First-principles data

Q: What does DFT-r2SCAN give for the (112) surface of Mg6Au (space group Cmcm)?
A: The surface energy is 0.9 J/m2.

Q: What does r²SCAN+rVV10 give for the ZnSnBi2 (114) surface (space group I-42d, no. 122)?
A: The surface energy is 0.6 J/m2.

Task: estimate the DFT-r2SCAN result for the Sc2MgGe2 (201) surface (space group P4/mbm, no. 127).
Answer: surface energy 1.3 J/m2

Task: estimate the r²SCAN+rVV10 result for the K2Te3 (111) surface (space group Cmc21, no. 36).
Answer: surface energy 0.3 J/m2

Q: What does r²SCAN+rVV10 give for the (211) surface of InSe (space group I4/mmm)?
A: The surface energy is 0.4 J/m2.

Q: What does DFT-r2SCAN give for the Zr3TlO (001) surface (space group Cmcm, no. 63)?
A: The surface energy is 1.6 J/m2.

Task: estimate the DFT-r2SCAN result for the Y3GaN2 (20-21) surface (space group P63/mmc, no. 194).
Answer: surface energy 1.2 J/m2

Q: What does r²SCAN+rVV10 give for the β-CdC2O4 (010) surface?
A: The surface energy is 0.5 J/m2.

Q: What does DFT-r2SCAN give for the FeCo5Al4 (110) surface (space group P4/mmm, no. 123)?
A: The surface energy is 2.3 J/m2.

Q: What does DFT-PBEsol give for the (210) surface of Mo3Ir (space group Pm-3n)?
A: The surface energy is 3.1 J/m2.

Q: What does DFT-r2SCAN give for the (110) surface of CuTaO3 (space group C2/m)?
A: The surface energy is 0.8 J/m2.

Q: What does r²SCAN+rVV10 give for the As2Se3 (301) surface (space group Pnma, no. 62)?
A: The surface energy is 0.2 J/m2.

Task: estimate the r²SCAN+rVV10 result for the (0001) surface of ZrS2 (space group P-3m1).
Answer: surface energy 0.2 J/m2

Q: What does DFT-r2SCAN give for the wurtzite MgTe (10-10) surface (space group P63mc, no. 186)?
A: The surface energy is 0.3 J/m2.

Task: estimate the DFT-r2SCAN result for the Co2Al3 (01-11) surface (space group P-3m1, no. 164).
Answer: surface energy 1.9 J/m2

Task: estimate the DFT-r2SCAN result for the FeCoB (021) surface (space group Fmmm, no. 69).
Answer: surface energy 2.8 J/m2

Task: estimate the DFT-r2SCAN result for the (211) surface of MnGa4 (space group Im-3m).
Answer: surface energy 1.2 J/m2

Q: What does DFT-r2SCAN give for the (001) surface of HgCd2S3 (space group Imm2)?
A: The surface energy is 0.5 J/m2.

Task: estimate the r²SCAN+rVV10 result for the BeCdSn2Sb4 (114) surface (space group I-42m, no. 121).
Answer: surface energy 0.7 J/m2

Task: estimate the r²SCAN+U result for the NiV2O6 (110) surface (space group P42/mnm, no. 136) (remark: perhaps lowered by a distortion).
Answer: surface energy 0.6 J/m2

Q: What does r²SCAN+rVV10 give for the In3Se (10-11) surface (space group R-3m, no. 166)?
A: The surface energy is 0.5 J/m2.

Q: What does DFT-r2SCAN give for the (12-1) surface of YAsP4 (space group P21/m)?
A: The surface energy is 0.8 J/m2.

Q: What does DFT-r2SCAN give for the CaCdSeS (10-10) surface (space group P3m1, no. 156)?
A: The surface energy is 0.5 J/m2.

Task: estimate the DFT-r2SCAN result for the (110) surface of Bi24Nb2O41 (space group P222) (remark: perhaps lowered by a distortion).
Answer: surface energy 0.8 J/m2